Calculated properties

crystal  case  functional  remark  result
dehydrated amorphous SiO$_2$ with strained, exposed Si sites and 1.4 free OH/nm²  O atom (bonded to H and O; donating an H bond to O) of intact adsorbed H2O2, coverage 0.69 per nm²  HSE06 ΔSCF on r2SCAN+rVV10 geometries  its lab check passed, but had no case like this; one small patch, and a learned potential made the glass; the surface is metastable, as it has a lower form; less sure, as electrons probably drifted into a level that the hole pulls down  E$_B$(O 1s) (adsorbate-free surface E$_{vac}$ = 0, calibrated to one experimental line) 540.41 eV; oxygen 1s core-electron binding energy shift (ΔCEBE) from the same level in the substrate 2.25 eV
bare TiN(100)  O atom (in O3Ru; bonded to Ru, and to Ti of the surface; one of 3 alike) of the adsorbed product of the step RuO4 → RuO3* + O*, coverage 0.86 per nm²  PBEsol ΔSCF on r2SCAN+rVV10 geometries  its lab check passed, but had no case like this; may be in another magnetic state; the product may have lower forms  O 1s BE (vs. E$_F$, one-point calibration to experiment) 529.58 eV
hydroxylated (0001) slab of hexagonal La$_2$O$_3$ (OH coverage: 10.0 nm⁻²)  surface O atom (bonded to 3 La, and to Si of the adsorbate; 0.1 Å below the adsorbate-free surface's top heavy atom) beside the adsorbed product of the step O-H* + SiMe3(NMe2) → O-SiMe3* + HNMe2, coverage 0.83 per nm²  r2SCAN ΔSCF on r2SCAN+rVV10 geometries  its lab check passed, but had no case like this; one of several forms of this termination; the surface is metastable, as it has a lower form; the product may have lower forms; a little less sure, as it converged slowly  E$_B$(O 1s) (adsorbate-free surface E$_{vac}$ = 0, calibrated to one experimental line) 533.88 eV
OH-terminated m-HfO$_2$($\bar{1}$11) (terminal OH: 2.3 nm⁻², bridging OH: 2.3 nm⁻²)  surface O atom (bonded to 3 Hf, and to O of the adsorbate; 1.3 Å below the adsorbate-free surface's top heavy atom) beside adsorbed atomic O, coverage 0.76 per nm²  HSE06 ΔSCF on r2SCAN+rVV10 geometries  its lab check passed, but had no case like this; less sure, as electrons probably drifted into a level that the hole pulls down  E$_B$(O 1s) (adsorbate-free surface E$_{vac}$ = 0, calibrated to one experimental line) 537.60 eV; oxygen 1s core-electron binding energy shift (ΔCEBE) from the same level in the substrate 2.41 eV